When an Au substitutional in Si is calculated with r2SCAN with HSE06 band edges (remark: unreliable, as a larger cell changes the relaxation energy greatly), the mean phonon energy Eph for capture of an electron by the +1 charge state is 36 meV.
We ran PBEsol on HSE06 geometries on interstitial O next to C substituting for Al in alpha-Al2O3 (charge 0, spin 1/2, about C1 symmetry, nucleus: O with 1 C at 1.20 Å, part of the defect, 1.84 Å from the atom with the most spin) (remark: this charge is never the stable one) and found that its ¹⁷O hyperfine coupling (Axx + Ayy + Azz)/3 is -97.6 MHz, its anisotropic ¹⁷O hyperfine coupling constant b (A∥ = a + 2b) is -46.6 MHz, its ¹⁷O NQCC is 7.53 MHz and its site spin magnetisation (Voronoi-cell integration) is 0.257 electrons.
When the reaction Ta((CH3)3CN)(N(CH3)2)3* → Ta((CH3)3CN)(N(CH3)2)2* + N(CH3)2* on Si-terminated TaSi2(10-12) is calculated with RPBE//rev-vdW-DF2, the apparent activation energy relative to the gas-phase reactant is 0.92 eV.
When a 2-atom W cluster on W(110), with half a layer of O in threefold hollows (2×1) (lowest form found, including any reaction with the surface) is calculated with RPBE (remark: the same calculation in r2SCAN+rVV10 missed its lab check; it reacts with the surface, and a lower structure may well be missing), the energy per atom to break the cluster up completely into isolated adatoms on the surface is 0.96 eV, the energy per atom above the bulk-metal reference is 1.24 eV and the Eb = (E_slab + n E_atom − E_cluster/slab)/n is 6.41 eV.
When wurtzite AlN with 33.3% Gd on the cation sublattice ((0001) film at -3% biaxial strain, one quasi-random Al32Gd16N48 cell, single domain) is calculated with r2SCAN (remark: not checked against measurements), the e33 piezoelectric coefficient is 0.96 C/m2, the e31 piezoelectric coefficient is -0.85 C/m2, the e15 piezoelectric coefficient is -0.78 C/m2 and the clamped-film piezoelectric coefficient e31,f is -1.27 C/m2.
When Zn6Mo [Fm-3m] is calculated with rev-vdW-DF2 (remark: not checked against measurements), the formation enthalpy at 298 K including harmonic vibrational contributions is -0.025 eV per atom.
When wurtzite AlN with Y on 16.7% of the cation sites ((0001) film at +1% biaxial strain, one quasi-random Al40Y8N48 cell, single domain) is calculated with r2SCAN+rVV10 (remark: this method missed its lab check), the d33,f along the film normal is 7.20 pm/V.
When a Zn atom (neighbours O at 1.94, 2.00 and 2.09 Å; H at 1.54 Å; nearest metal Ga at 3.03 Å; 1.54 Å from the defect) at interstitial H (charge -1; as H on metal; nearest metals Zn at 1.5 Å, Ga at 2.1 Å, In at 2.6 Å, In at 3.2 Å and Ga at 3.5 Å) in amorphous In-Ga-Zn oxide (In:Ga:Zn = 2:1:1) is calculated with LAK on r2SCAN geometries (remark: such values missed their lab check; a learned potential made the glass; usually not the lowest form at this charge), the nuclear quadrupole coupling constant C_Q of ⁶⁷Zn is 31.5 MHz and the electric field gradient asymmetry parameter is 0.78.
When the reaction Al(CH3CH(CH2)CH3)(acac)* → Al(acac)* + CH3CH(CH2)CH3* on Al-terminated RuAl(100) (acac: acetylacetonate) is calculated with harmonic transition-state theory on RPBE//rev-vdW-DF2, the log10(kf/s⁻¹) at 200 °C is 0.5, the log10(kf/s⁻¹) at 300 °C is 2.6, the log10(kf/s⁻¹) at 400 °C is 4.1 and the log₁₀(k_−1/s⁻¹), reverse step, per site with θ = 1 for each reacting adsorbate, T = 300 °C is 7.6.
When a Ga atom (neighbours O at 1.85, 1.91, 1.93 and 2.06 Å; H at 1.63 Å; nearest metal Ga at 2.92 Å; 1.63 Å from the defect) at an O vacancy holding two H (charge +2; as one H on metal and a hydroxyl; the missing O was bonded to 3 Ga; nearest metals Ga at 1.8 Å, Ga at 1.9 Å, Ga at 2.2 Å, Ga at 2.8 Å and Ga at 2.9 Å) in amorphous Ga2O3 (a-Ga2O3) is calculated with r2SCAN (remark: such values missed their lab check; a learned potential made the glass), the gallium-71 quadrupolar coupling C_Q is -11.5 MHz and the electric field gradient asymmetry parameter is 0.47.
We ran rev-vdW-DF2 on Zn in place of one Si atom 1.4 Å below the Si-terminated MnP-type RhSi(011) surface (axes b < a < c) and found that its h_Zn above the clean-surface top atomic plane is -1.43 Å, its displacement Δr of Zn from its nominal lattice site is 0.08 Å, its Zn–Rh nearest-neighbour distance is 2.48 Å, its Zn–Si nearest-neighbour distance is 2.53 Å, its q_Bader(Zn) is 0.29 e and its maximum host-atom displacement Δr_max is 0.16 Å.
When a free-standing (101) slab of tetragonal (P42/nmc) HfO2 with 5 cation layers (indexed on a 3.6 × 3.6 × 5.2 Å cell, with 1 × (O replaced by 2 F) on each face per 45 Å² cell) is calculated with one-shot HSE06 on r2SCAN+rVV10 orbitals and geometries (remark: not checked against measurements; it may have no barrier to the lower form; only metastable), the E_surf (mean of both faces, relative to the crystal and free HF and H2O at 0 K) is 0.31 J/m^2, the relative energy ΔE with the bulk m-phase (P21/c) and isolated HF and H2O at 0 K as reference states is 242.5 meV per cation, the ΔE_rxn per O exchanged for 2 F (clean-slab reference, HF consumed, H2O formed, negative if favored) is -2.486 eV and the shift in bulk-based ionization potential from the bare-slab value (averaged over both surfaces) is 0.77 eV.
When Y5Ge3C [P63/mcm] (r2SCAN structure) is calculated with r2SCAN + Boltzmann transport with a constant mean free path (remark: not checked against measurements), the transverse orbital magnetoresistance ratio averaged over three axes for field times mean free path of 100 T nm is 3.0 %, the transverse orbital magnetoresistance ratio averaged over three axes for field times mean free path of 1000 T nm is 68 %, the longitudinal Lorentz-force magnetoresistance Δρ/ρ0 (three-axis mean, B × mean free path = 100 T nm) is 1.5 % and the longitudinal Lorentz-force magnetoresistance Δρ/ρ0 (three-axis mean, B × mean free path = 1000 T nm) is 26 %.
When a Zn atom (bonded to 4 O; 2.42 Å from the defect) at interstitial H (charge -1; as a hydroxyl; nearest metals Zn at 2.4 Å, Zn at 2.5 Å, In at 2.5 Å, Zn at 2.5 Å and In at 2.9 Å) in amorphous oxide with a metal composition of In:Ga:Zn = 5:1:6 is calculated with r2SCAN (remark: such values missed their lab check; a learned potential made the glass; metals trap two of the electrons, and in HSE06 such forms are almost never as stable as charge +1; includes a lasting rearrangement of the glass), the nuclear quadrupole coupling constant C_Q of ⁶⁷Zn is -23.2 MHz and the electric field gradient asymmetry parameter is 0.57.
When the initial uptake of bis(ethylcyclopentadienyl)ruthenium after the inhibitor acetylacetone (enol) (100 Pa; a full layer wherever it stays) on clean Ru(0001) vs. AlN(0001) with 75% of the surface Al atoms terminated by NH2 and 25% by NH3 (precursor at 10 Pa) is calculated with transition-state theory on rev-vdW-DF2//r2SCAN+rVV10 (no better than guessing on published processes) (remark: this method missed its lab check on sticking probabilities; first steps on ideal surfaces, not a film's selectivity; this approach missed its lab check on selectivity; uptake on AlN may be too low; uptake on Ru(0001) is rough), the log10 of the uptake selectivity for Ru(0001) over AlN (ratio of rates) at 150 °C is 31.7, the log10 of the uptake selectivity for Ru(0001) over AlN (ratio of rates) at 250 °C is 25.4 and the log10 of the uptake selectivity for Ru(0001) over AlN (ratio of rates) at 350 °C is 21.2.
We ran transition-state theory on HSE06-D3(BJ)//r2SCAN+rVV10 on bis(cyclopentadienyl)dimethylhafnium adsorbed on a full inhibitor layer of acetic acid (bound by AcOH + NH2* → C2H3O2* + NH3; 4.3 per nm²), less one molecule per cell, on amorphous Si3N4 with 4.3×10¹⁴ cm⁻² NH2 and 4.3×10¹⁴ cm⁻² NH (1.16 nm² cell, gas at 10 Pa) (remark: not checked against measurements; one patch of a glass that a learned potential made; the slab has a lower form; with estimated vibrations) and found that its log10(θ) at adsorption-desorption equilibrium for the intact molecule, 250 °C, reactions ignored is -5.7.